We ran r2SCAN with HSE06 band edges on β-NaFeO2-type zinc germanium dinitride and found that its p-type pinning energy E_pin(p) − E_VBM is 1.22 eV and its n-type pinning energy below the conduction band minimum is -0.03 eV.
When F on Se's site in CuZn2AlSe4 (I-42m) is calculated with HSE06 hybrid DFT, the (1+/1−) transition level above the valence band is 1.73 eV and the (1+/1−) transition level below the conduction band is 0.51 eV.
When a (010)-oriented surface of Ag2Cr2GeS6 (C2/m, #12) (a half-occupied layer of GeS2 termination above AgCr, from the bulk band edges) is calculated with r2SCAN meta-GGA, the electron affinity is 4.90 eV.
We ran r2SCAN+U on SrLaMnSnO6 (P1, #1) and found that its magnetization M is 0.40 μB per atom.
When Ag2BeSnSe4 (I-4) is calculated with r2SCAN+rVV10 with HSE06 band edges, the p-type pinning energy E_pin(p) − E_VBM is 0.05 eV and the n-type pinning energy below the conduction band minimum is 0.39 eV.
When B1 strontium monoselenide is calculated with r2SCAN+rVV10, the energy above the ground-state hull is 0.0 meV atom⁻¹, the cohesive energy per atom is 4.71 eV atom⁻¹ and the D_calc is 4.55 g/cm3. Measurements on SrSe (Fm-3m) find a cohesive energy of 191 kcal/mol (298 K) and a density of 4.54 g/cm³.
When a Zr monovacancy (V_Zr) in orthorhombic trizirconium tetranitride (site 4c at 0.23 0.25 0.85) is calculated with r2SCAN with HSE06 band edges, the (2+/4−) transition level above the valence band is 0.74 eV and the (2+/4−) transition level below the conduction band is 1.24 eV.
We ran r2SCAN with HSE06 band edges on B on C's site in Mg2C (Fm-3m) and found that its number of unpaired electrons per defect of charge +2 is 3, its number of unpaired electrons per defect of charge +1 is 2, its number of unpaired electrons per defect of charge 0 is 1 and its number of unpaired electrons per defect of charge -1 is 0.00.
When Al on Ga's site next to a vacancy of Ga in InGaZnO4 (P2/m) (an ordered alloy) is calculated with r2SCAN meta-GGA (remark: Al_Ga–v_Ga can rearrange into a lower defect; v_Ga(-2) can rearrange into a lower defect; v_Ga can rearrange into a lower defect), the pair binding energy (positive = bound) for Al_Ga^{0} + V_Ga^{2-} → (Al_Ga–V_Ga)^{2-} is 0.03 eV.
We ran r2SCAN with HSE06 band edges on the vanadium self-interstitial in zircon-type yttrium vanadate (remark: further charges may be stable) and found that its number of unpaired electrons per defect of charge +5 is 0.00, its number of unpaired electrons per defect of charge +4 is 1, its number of unpaired electrons per defect of charge +3 is 2, its number of unpaired electrons per defect of charge +2 is 3 and its number of unpaired electrons per defect of charge +1 is 2.
When the H interstitial (H_i) in quartz-type boron arsenate is calculated with r2SCAN with HSE06 band edges, the zero-phonon line (ZPL) for hole capture at q = -1 is 3.74 eV, the Franck–Condon shift for hole capture at charge -1 is 1.47 eV, the mean phonon energy ħω for hole capture at q = -1 is 69 meV, the lower bound on the Huang–Rhys factor S for hole capture in charge state -1 is 21.4, the classical hole capture barrier (q = -1) is 0.88 eV and the PL peak position for radiative hole capture by the -1 charge state is 2.28 eV.
We ran r2SCAN+rVV10 with HSE06 band edges on a substitutional Nb impurity at the Hf site (Nb_Hf) in hafnium disulphide (HfS2) (P63/mmc, #194) and found that its number of unpaired electrons per defect of charge +1 is 0.00, its number of unpaired electrons per defect of charge 0 is 1 and its number of unpaired electrons per defect of charge -1 is 2.
We ran r2SCAN meta-GGA on a neutral Na monovacancy (V_Na) in α-sodium monouranate (Na-rich) and found that its formation energy is 4.47 eV.
We ran r2SCAN with HSE06 band edges on indium(II) sulfide (InS) (Pnnm, #58) and found that its p-type pinning energy E_pin(p) − E_VBM is 0.36 eV and its n-type pinning energy below the conduction band minimum is -0.22 eV.
When a (100)-oriented surface of Ta2Au (P42/mnm, #136) (Au termination above 2 Ta) is calculated with r2SCAN meta-GGA, the vacuum work function is 4.71 eV.
We ran DD-RSH-CAM on interstitial H in Cs2PtC2 (P-3m1) and found that its (1+/0) donor level above the valence band is 0.89 eV, its donor ionization energy (1+/0) is 1.66 eV, its acceptor ionization energy (0/1−) is 1.73 eV and its (0/1−) acceptor level below the conduction band is 0.82 eV.
When the (11-26) surface of Sr3Au2 (R-3) (ending in Sr2Au over Sr) is calculated with r2SCAN meta-GGA, the direction-averaged surface stress (tensile positive) is 0.5 N/m.
We ran r2SCAN+rVV10 on V3WSe8 (Cm, #8) and found that its layer exfoliation energy is 22.3 meV Å⁻², its exfoliation energy is 71 meV atom⁻¹ and its IE (monolayer) is 5.85 eV.
When the S–P complex (S_N–P_N) in hexagonal gallium(III) nitride is calculated with r2SCAN meta-GGA, the pair binding energy (positive = bound) for P_N^{0} + S_N^{1+} → (P_N–S_N)^{1+} is -0.03 eV.
We ran r2SCAN meta-GGA on the (010) surface of Y2Ru4IrB4 (Fmmm) (ending in Y2Ir over 2 B) and found that its vacuum work function is 3.92 eV.
We ran r2SCAN meta-GGA on a (110)-oriented surface of Ni5Pt (C2/m, #12) (a half-occupied layer of Ni termination above Ni, Ni and Pt) and found that its vacuum work function is 4.47 eV.
When a Sb-on-Al antisite defect (Sb_Al) in ordered AlSb0.125As0.875 (F-43m, #216) (site 16e at 0.62 0.62 0.62) is calculated with HSE06 hybrid DFT (remark: further charges may be stable), the luminescence band width at 300 K for capture of an electron by the defect with charge +2 is 0.27 eV.
We ran r2SCAN with HSE06 band edges on a substitutional Al impurity at the Be site (Al_Be) in MgBeSi2P4 (I-4, #82) (in the growth that favours it most) and found that its E_form (E_F at midgap) is -0.42 eV.
When a (001)-oriented surface of Cu7Ag (Pmmm, #47) (Cu termination above Cu, Cu, Cu, Cu, Cu and Cu and, on the other side, Ag termination above Cu) is calculated with r2SCAN meta-GGA, the γ_avg is 1.36 J m-2 and the directionally averaged mean tensile surface stress f is 1.8 N/m.